Computed values

An O atom (neighbours Ga at 1.82 Å (which has 4 O), Zn at 1.92 Å (4 O), Zn at 1.98 Å (3 O); 2.96 Å from the defect) at interstitial H (charge -1; as H on metal; nearest metals Zn at 1.6 Å, Zn at 1.7 Å, Ga at 2.7 Å, Zn at 3.1 Å and In at 3.1 Å) in amorphous InGaZnO4 with a low mass density of 5.24 g cm⁻³ was studied in HSE06 on r2SCAN geometries (remark: such values missed their lab check; a learned potential made the glass; usually not the lowest form at this charge), where its ¹⁷O quadrupolar coupling constant C_Q equals 3.85 MHz and its EFG tensor asymmetry equals 0.69.